Calculated properties

With r2SCAN+rVV10, against HSE06's band edges, we obtain for an As substitutional on Se (As_Se) in In2SeS2 (space group Cc) a donor ionisation energy (EC − ED) of 1.06 eV, an acceptor level position above Ev of 1.35 eV, a deepest defect level measured from the nearest band edge of 1.06 eV, an acceptor-related photoluminescence band maximum ħω_max of 0.65 eV and a classical capture barrier height in the configuration coordinate diagram of 0.19 eV. With r2SCAN meta-GGA, we obtain for Mg2NiRhAs2 (space group P-4m2) a volume per atom of 16.6 Å^3/atom. Calculations on Co3Sc2Si5 (space group C2/c) with r2SCAN meta-GGA (remark: the magnetic order is undecided) yield a largest atomic magnetic moment of 0.49 Bohr magnetons, a volume magnetization μ0M of 0.00 T, an absolute DOS spin polarization at EF of 0.00 % and an E(lowest non-FM order) − E(FM) of -3 meV per magnetic atom. With r2SCAN meta-GGA, we obtain for MnBa3O5 (space group I4/mcm) a largest atomic magnetic moment of 2.22 Bohr magnetons, a volume magnetization μ0M of 0.00 T and an E(lowest non-FM order) − E(FM) of -5 meV per magnetic atom.